BEEF-vdW on rev-vdW-DF2 geometries gives an ordered monolayer of the amine C4H11N (R-NH2 → RNH2*, R = butyl) on adsorbate-free Co(0001) surface (molecular coverage 5.44 nm⁻², 2 per periodic cell) (remark: not checked against measurements; uncertain by about 0.2 μB) a change in the ferromagnetic slab's spin moment on coating of -0.2 μB per molecule.